Calculations on Fd-3m Ge with [Bi_Ge] = 1.4×10²¹ cm⁻³ (3.12% of lattice sites) (periodic array of neutral dopants, at the undoped r2SCAN lattice, no spin-orbit coupling, conduction band edge taken at L) with TASK on r²SCAN geometries (remark: not checked against measurements) yield a doping-induced valence band edge shift (aligned at the host cores) of -0.063 eV, a band-unfolding weight of the VBM state of 98 %, a percentage contribution of bismuth to the valence band maximum (VBM) of 4.5 %, a conduction-band shift ΔEc relative to the undoped crystal, aligned at the host cores of -0.150 eV, a remaining spectral weight at the bottom of the conduction band of 95 % and a CBM weight on Bi of 3.7 %. Calculations on Si(110):H (one H per top Si atom) after 4.8 nm⁻² of the H is displaced by Cl (1.25 nm² cell) with r²SCAN+rVV10 (remark: from a provisional projection) yield an average Cl–Si ICOHP of added Cl bonded to 1 Si of -6.86 eV and a mean BO(Cl–Si) by ICOBI, added Cl bonded to 1 Si of 0.87. Calculations on the gas-phase dissociative electron attachment e⁻ + SbO2(OH) → SbO2⁻ + OH with CCSD(T)//ωB97X-D3(BJ) (remark: not checked against measurements) yield a thermochemical threshold at 0 K of -0.61 eV. Calculations on HF-assisted hydrolysis of the Si–H bond of the silicon cluster model SiH(SiH₃)₂-H in aqueous solution (3 further explicit waters, etchant at 1 mol/L, associative path) with LC-ωPBE-D3(BJ)/SMD//B3LYP-D4 (remark: this method missed its lab check; the change with temperature is unreliable) yield a log10 of the Eyring rate constant per bond (s⁻¹) at 80 °C and 1 M etchant of -8.1. Calculations on an inhibitor layer of 1,3-diisopropylimidazol-2-ylidene (bound by IiPr + H* → C9H17N2*) on methyl-terminated amorphous SiO₂ with residual OH (2.8 Si-CH₃ and 1.4 OH per nm²), a model of SiOCH (1.45 nm² cell) with HSE06-D3(BJ)//r²SCAN+rVV10 (remark: r2SCAN+rVV10 missed its lab check on layers' densities and losses; one more molecule would fit; one patch of a glass that a learned potential made; the slab may have a lower form) yield a reaction energy per added molecule from 0 to 0.7 per nm² of -1.64 eV and a reaction energy per added molecule from 0.7 to 1.4 per nm² of -0.93 eV. With RPBE + defect scattering theory, we obtain for a Ni(Al) center in Al₃Sc (scandium trialuminide) in Pm3̄m (remark: not checked against measurements) a residual resistivity per atomic percent in the dilute limit of 9.51 μΩ cm per at.%. Calculations on Co at the (20-21)[1-210] symmetric tilt grain boundary in hcp Ru (substituting for Ru, 4.18 solute atoms per nm²) with PBEsol (remark: the functionals differ on the solute's moment) yield a Co solute magnetic moment of 0.00 Bohr magnetons. Calculations on an isolated slab with 4 metal-atom layers built from bulk ferroelectric Pca21 Hf₀.₅Zr₀.₅O₂ in the (001) orientation (polar axis c, Hf and Zr in alternate planes, with 2 H2O taken up on each face and 1 × (H⁺ taken off on the positive face and H⁺ added on the negative face) per 26 Å² cell) with r²SCAN+rVV10 (remark: not checked against measurements; rough, as the bare film leaves this phase) yield a ΔE_ads per cell for H₂O on the clean film (negative for exothermic adsorption) of -6.556 eV. With optB86b-vdW on r²SCAN geometries, we obtain for solute Ta atoms in HfN (hafnium(III) nitride) in Fm3̄m (rich limits set by the pure elements or spontaneous vacancies, ignoring other compounds) (remark: the same calculation in r2SCAN missed its lab check) a Q (V_Hf mechanism, equilibrium, Hf-rich, from the most stable site) of 6.25 eV and an equilibrium activation energy Q for diffusion via Hf vacancies in the N-rich limit, measured from its lowest-energy site of 4.59 eV. With binary-encounter-Bethe (BEB) theory on Hartree-Fock orbitals with an ωB97M-V threshold, we obtain for gaseous TiO (name: titanium monoxide) (remark: not checked against measurements; Hartree-Fock's electronic state may differ from DFT's) a 8 eV total electron ionisation (EI) cross-section of 0.347 Å², a 10 eV total electron ionisation (EI) cross-section of 0.892 Å², a 12 eV total electron ionisation (EI) cross-section of 1.33 Å², a 15 eV total electron ionisation (EI) cross-section of 2.27 Å², a 20 eV total electron ionisation (EI) cross-section of 3.50 Å² and a 30 eV total electron ionisation (EI) cross-section of 4.80 Å². With r²SCAN+rVV10, we obtain for the reaction SiMe2(nBu)(NMe2) → SiMe2(nBu)* + NMe2* (SiMe2(nBu)(NMe2) = butyl(dimethylamino)dimethylsilane) on amorphous HfO₂ surface with an OH density of 6.7 nm⁻² (1.19 nm² cell) (remark: one patch of a glass that a learned potential made) a Bader net atomic charge of the reacting Hf at the saddle point of 2.72 e, a Bader net atomic charge of the reacting O at the saddle point of -1.43 e, a Bader net atomic charge of the reacting Si at the saddle point of 2.97 e and a Bader net atomic charge of the reacting N at the saddle point of -1.21 e. Calculations on aqueous-phase ligand substitution ([Ag(H₂O)₅]⁺ + C₃H₄N₂ → [Ag(C₃H₄N₂)(H₂O)₂]⁺ + 3 H₂O) (ligand, in any protonation state: imidazole) with PBE0-D3(BJ)/SMD//B3LYP-D4 with no outer waters (remark: the same calculation in ωB97M-V/SMD missed its lab check; the method's mean absolute error on like measurements is 8.8 log units; a structure keeps a stray imaginary mode) yield a binding constant expressed as log10 K at 25 °C of 7.2.